Calculated properties

| Formula | Symmetry | Case | Method | Result |
|---|---|---|---|---|
| TiV3Ru8Ni4 | I4/mmm | - | DFT (r2SCAN) | density of states within about 0.4 eV of the Fermi level 0.811 states/eV per atom; energy of mixing from VRu2Ni and TiRu2Ni in the P4/mmm structure -1.731 meV/atom |
| D022 HfGa3 | - | substitutional indium on the gallium site (In_Ga) (site 2 of 2), 1/27 substitution | TM | density of states within about 0.4 eV of the Fermi level 0.272 states/eV per atom |
| TiAu2 | I4/mmm | substitutional molybdenum on the gold site (Mo_Au), 1/18 substitution | DFT (PBEsol) | density of states within about 0.4 eV of the Fermi level 0.614 states/eV per atom; net spin moment of the cell 0.000 μB; largest spin moment on one atom 0.000 μB |
| Ca2Ag3AlSn4 | P-4m2 | - | hybrid DFT (HSE06) | density of states within about 0.4 eV of the Fermi level 0.179 states/eV per atom |
| CaLaInSn | F-43m | neutral Ca-on-Sn antisite, 32-atom cell | HISS | density of states within about 0.4 eV of the Fermi level 0.503 states/eV per atom |
| Ta15Ru | Pm-3m | neutral vacancy on the tantalum sublattice (V_Ta) (site 2 of 4), 32-atom host supercell | hybrid DFT (HSE06) | density of states within about 0.4 eV of the Fermi level 0.920 states/eV per atom |
| Hf3VC4 | Pm-3m | substitutional zirconium on the hafnium site (Zr_Hf), 1/12 substitution | DFT (r2SCAN) | density of states within about 0.4 eV of the Fermi level 0.333 states/eV per atom |
| Sc5InAl2 | I4/mcm | Ti substituting for Sc (6-fold site), 1 in 20 | r²SCAN+SOC | density of states within about 0.4 eV of the Fermi level 0.920 states/eV per atom |